Computed values

According to r²SCAN, Y₄Cu₃Zn (Pmmm) has a real permittivity ε′ at 633 nm of -1.7 and a dielectric loss factor ε″ at 633 nm wavelength of 8.5.

According to r²SCAN, LaAg₅ (P6/mmm) has a real permittivity ε′ at 633 nm of -6.1 and a dielectric loss factor ε″ at 633 nm wavelength of 9.6.